[B3LYP-D4/C-PCM] splitting of the silicon model compound Si(SiH3)F2-SiH3 at the Si-Si bond by NH3 in water, 3 extra explicit H2O, [etchant] = 1 M, associative pathway (remark: this method missed its lab check): increase in Gibbs energy at 25 °C across the pair of points setting the barrier in ωB97M-V = 125.6 kJ/mol
[B3LYP-D4/C-PCM] Si-N cleavage reaction in the SiN_x wet etch by aqueous HF (model cluster Si(NH2)3-NH2), 3 extra explicit H2O, [etchant] = 1 M, associative pathway (remark: this method missed its lab check; ωB97M-V's Si-N barriers are far below those from measured etch rates): increase in Gibbs energy at 25 °C across the pair of points setting the barrier in ωB97M-V = 11.8 kJ/mol
[B3LYP-D4/C-PCM] aqueous cleavage of the Si-O bond of SiF2-O in the ring SiF2O(SiH2O)4 (a cluster model of SiO2) by F⁻, 3 extra explicit H2O, [etchant] = 1 M, associative pathway (remark: this method missed its lab check): increase in Gibbs energy at 25 °C across the pair of points setting the barrier in ωB97M-V = 50.8 kJ/mol
[B3LYP-D4/C-PCM] Si-H cleavage reaction between F⁻(aq) and the SiH(GeH3)F-H cluster model of SiGe, 3 extra explicit H2O, [etchant] = 1 M, associative pathway (remark: this method missed its lab check): increase in Gibbs energy at 25 °C across the pair of points setting the barrier in ωB97M-V = 91.4 kJ/mol
[B3LYP-D4/C-PCM] acidic Ga–P hydrolysis (cluster: Ga(OH)2(H2O)-PH2, model for: GaP, etchant: aq. H3O⁺), 3 extra explicit H2O, [etchant] = 1 M, hydrolysis pathway (remark: this method missed its lab check; the metal has fewer neighbors than in many solids, so may react far more easily than its film; the metal may hold too few waters; ωB97M-V's barriers on metals are below measured ones): increase in Gibbs energy at 25 °C across the pair of points setting the barrier in ωB97M-V = 58.6 kJ/mol
[B3LYP-D4/C-PCM] aqueous-phase rupture of the Si–O linkage in Si(OH)3-OGe(OH)3, a cluster mimicking the oxide on SiGe, by HF in the presence of H3O⁺, 3 more waters included explicitly, 1 mol dm⁻³ etchant with its components already associated, proceeds associatively (remark: this method missed its lab check): increase in Gibbs energy at 25 °C across the pair of points setting the barrier in ωB97M-V = 47.7 kJ/mol
[B3LYP-D4/C-PCM] reaction of HF with Ge(SiH3)2(OH)–SiH3 (model compound for SiGe) that cleaves the Ge–Si linkage in aqueous solution, 3 additional explicit water molecules, 1 M etchant, direct pathway without adduct formation (remark: this method missed its lab check; ωB97M-V's barriers for Ge and SiGe are far above those from measured etch rates): increase in Gibbs energy at 25 °C across the pair of points setting the barrier in ωB97M-V = 163.6 kJ/mol
[B3LYP-D4/C-PCM] oxidative reaction of CH3C(O)OOH with the Si–Si linkage of the silicon model cluster Si(SiH3)F2–SiH3 in aqueous medium, stepwise oxidation mechanism, 3 additional explicit waters, etchant concentration 1 mol/L (remark: this method missed its lab check): increase in Gibbs energy at 25 °C across the pair of points setting the barrier in ωB97M-V = 43.1 kJ/mol
[B3LYP-D4/C-PCM] aqueous Ge–H oxidation of germanium, modeled as a Ge(GeH3)F2-H cluster, with H2O2 as the oxidant, stepwise oxidation mechanism, 3 additional explicit waters, etchant concentration 1 mol/L (remark: this method missed its lab check; ωB97M-V's barriers for Ge and SiGe are far above those from measured etch rates): increase in Gibbs energy at 25 °C across the pair of points setting the barrier in ωB97M-V = 118.5 kJ/mol
[B3LYP-D4/C-PCM] aqueous cleavage of the Si-O bond of Si(OH)2(O⁻)-OSiH3 (a cluster model of SiO2 in an alkali) by H3PO4, 3 extra explicit H2O, [etchant] = 1 M, associative pathway (remark: this method missed its lab check): increase in Gibbs energy at 25 °C across the pair of points setting the barrier in ωB97M-V = 75.1 kJ/mol
[B3LYP-D4/C-PCM] the aqueous cleavage of the Si-Br bond of Si(SiH3)3-Br (a cluster model of silicon after a halogen's etch) by OH⁻, 3 further explicit waters, etchant at 1 mol/L, direct path with no adduct (remark: this method missed its lab check; rough, as its top isn't a saddle): increase in Gibbs energy at 25 °C across the pair of points setting the barrier in ωB97M-V = 46.1 kJ/mol
[B3LYP-D4/C-PCM] W–O bond cleavage in WO2(OH)-OWO2OH (a cluster model of WO3) by F⁻ in aqueous solution, 3 additional explicit waters, etchant concentration 1 mol/L, via initial coordination of the entering group to the metal (remark: this method missed its lab check; the metal has fewer neighbors than in many solids, so may react far more easily than its film; the metal may hold too few waters; ωB97M-V's barriers on metals are below measured ones; forms with a further bridge, which can be much lower, were left out): increase in Gibbs energy at 25 °C across the pair of points setting the barrier in ωB97M-V = 36.0 kJ/mol